We ran HSE06 ΔSCF on r2SCAN+rVV10 geometries on a surface Si atom (bonded to 3 Si, and to Mg of the adsorbate; level with the adsorbate-free surface's top heavy atom; one of 2 alike) beside intact adsorbed MgCp2 on bare Si(100), with buckled dimers (p(2×2)) (coverage 0.85 per nm²) (remark: its lab check passed, but had no case like this; partly dissociated, with a bond stretched by over 18%) and found that its core-level Si 2p3/2 binding energy (from the vacuum level of the adsorbate-free surface, calibrated to one measured line) is 103.89 eV and its core-level Si 2p3/2 binding-energy shift (relative to the substrate's own line) is -0.40 eV.